DFT results

Ag2O3 in Fdd2 / r2SCAN with spin–orbit coupling (remark: The undoped crystal's own electrons and holes change the coefficient by 10 μV/K or more up to 10¹⁹ per cm³ at 600 K and up to 10²⁰ at 900 K, and the second set's often at heavier doping and lower temperature too. Those values, of which some even have their sign reversed, hang on the gap, and on giving electrons and holes the same relaxation time. r2SCAN usually makes a gap too narrow. HSE06 gives these bands a gap of 1.71 eV) / Seebeck tensor component Saa at 600 K without doping -499 μV K⁻¹ / Seebeck tensor component Saa at 900 K without doping -379 μV K⁻¹ / thermoelectric power of the undoped crystal parallel to the b axis at 600 K -366 μV K⁻¹ / thermoelectric power of the undoped crystal parallel to the b axis at 900 K -278 μV K⁻¹ / intrinsic c-axis thermopower at 600 K -524 μV K⁻¹ / intrinsic c-axis thermopower at 900 K -378 μV K⁻¹
bismuth telluride in Fmm2 / r2SCAN with spin–orbit coupling (remark: The undoped crystal's own electrons and holes change the coefficient by 10 μV/K or more up to 10¹⁹ per cm³ at 300 K, up to 10²⁰ at 600 K and up to 10²⁰ at 900 K, and the second set's often at heavier doping and lower temperature too. Those values, of which some even have their sign reversed, hang on the gap, and on giving electrons and holes the same relaxation time. r2SCAN usually makes a gap too narrow. HSE06 gives these bands a gap of 0.18 eV) / S (undoped, τ ∝ 1/DOS, 300 K) -263 μV K⁻¹ / S (undoped, τ ∝ 1/DOS, 600 K) -172 μV K⁻¹ / S (undoped, τ ∝ 1/DOS, 900 K) -136 μV K⁻¹